Calculated properties

HSE run on Cu2CoGaSe4 in Fmm2, spins parallel finished: magnetic moment = 0.25 μB/atom